Within r2SCAN, CrLaSe3 (Pnma) is found to have a √⟨u_a²⟩ of La at 298 K of 0.099 Å, a square root of the b-axis mean-square displacement of La at 298 K of 0.073 Å, an rms thermal displacement of La atoms parallel to c at 298 K of 0.091 Å, a √⟨u_a²⟩ of Cr at 298 K of 0.080 Å, a square root of the b-axis mean-square displacement of Cr at 298 K of 0.077 Å and an rms thermal displacement of Cr atoms parallel to c at 298 K of 0.079 Å.
Within r2SCAN, Zr9V4S (Cmcm) is found to have a √⟨u_a²⟩ of S at 298 K of 0.099 Å, a square root of the b-axis mean-square displacement of S at 298 K of 0.097 Å and an rms thermal displacement of S atoms parallel to c at 298 K of 0.080 Å.
Within r2SCAN, Ca3IrO6 (P21/c) is found to have a √⟨u_a²⟩ of O at 298 K of 0.091 Å, a square root of the b-axis mean-square displacement of O at 298 K of 0.088 Å and an rms thermal displacement of O atoms parallel to c at 298 K of 0.094 Å.
Ba3O5SSc2 (P4/mmm) was studied in r2SCAN, where its rms thermal displacement of Ba atoms parallel to c at 298 K equals 0.094 Å, its root-mean-square displacement of barium perpendicular to the c axis at 298 K equals 0.087 Å, its rms thermal displacement of Sc atoms parallel to c at 298 K equals 0.078 Å, its root-mean-square displacement of scandium perpendicular to the c axis at 298 K equals 0.067 Å, its rms thermal displacement of O atoms parallel to c at 298 K equals 0.110 Å and its root-mean-square displacement of oxygen perpendicular to the c axis at 298 K equals 0.089 Å.
CoGa5Yb (P4/mmm) was studied in r2SCAN, where its rms thermal displacement of Yb atoms parallel to c at 298 K equals 0.067 Å, its root-mean-square displacement of ytterbium perpendicular to the c axis at 298 K equals 0.065 Å, its rms thermal displacement of Co atoms parallel to c at 298 K equals 0.076 Å, its root-mean-square displacement of cobalt perpendicular to the c axis at 298 K equals 0.068 Å, its rms thermal displacement of Ga atoms parallel to c at 298 K equals 0.085 Å and its root-mean-square displacement of gallium perpendicular to the c axis at 298 K equals 0.091 Å.
CuZn2(AsO4)2 (P-1) was studied in r2SCAN, where its √⟨u_a²⟩ of As at 298 K equals 0.068 Å, its square root of the b-axis mean-square displacement of As at 298 K equals 0.078 Å, its rms thermal displacement of As atoms parallel to c at 298 K equals 0.082 Å, its √⟨u_a²⟩ of O at 298 K equals 0.093 Å, its square root of the b-axis mean-square displacement of O at 298 K equals 0.099 Å and its rms thermal displacement of O atoms parallel to c at 298 K equals 0.109 Å.
Within r2SCAN, La6MgGe2S14 (P3) is found to have an rms thermal displacement of La atoms parallel to c at 298 K of 0.091 Å, a root-mean-square displacement of lanthanum perpendicular to the c axis at 298 K of 0.086 Å, an rms thermal displacement of Mg atoms parallel to c at 298 K of 0.116 Å, a root-mean-square displacement of magnesium perpendicular to the c axis at 298 K of 0.092 Å, an rms thermal displacement of Ge atoms parallel to c at 298 K of 0.076 Å and a root-mean-square displacement of germanium perpendicular to the c axis at 298 K of 0.090 Å.
Mg3MoN4 (Pmn21) was studied in r2SCAN, where its √⟨u_a²⟩ of N at 298 K equals 0.072 Å, its square root of the b-axis mean-square displacement of N at 298 K equals 0.073 Å and its rms thermal displacement of N atoms parallel to c at 298 K equals 0.080 Å.
BaAs2P (C2/m) was studied in r2SCAN+rVV10, where its √⟨u_a²⟩ of P at 298 K equals 0.100 Å, its square root of the b-axis mean-square displacement of P at 298 K equals 0.103 Å and its rms thermal displacement of P atoms parallel to c at 298 K equals 0.102 Å.
Within r2SCAN, BeNa2Se2 (Ibam) is found to have a √⟨u_a²⟩ of Se at 298 K of 0.121 Å, a square root of the b-axis mean-square displacement of Se at 298 K of 0.115 Å and an rms thermal displacement of Se atoms parallel to c at 298 K of 0.103 Å.
CsSmCdSe3 (Cmcm) was studied in r2SCAN+rVV10, where its √⟨u_a²⟩ of Cd at 298 K equals 0.113 Å, its square root of the b-axis mean-square displacement of Cd at 298 K equals 0.143 Å, its rms thermal displacement of Cd atoms parallel to c at 298 K equals 0.105 Å, its √⟨u_a²⟩ of Se at 298 K equals 0.105 Å, its square root of the b-axis mean-square displacement of Se at 298 K equals 0.118 Å and its rms thermal displacement of Se atoms parallel to c at 298 K equals 0.108 Å.
Within r2SCAN, As2Ca2Zn (Cmc21) is found to have a √⟨u_a²⟩ of As at 298 K of 0.082 Å, a square root of the b-axis mean-square displacement of As at 298 K of 0.091 Å and an rms thermal displacement of As atoms parallel to c at 298 K of 0.105 Å.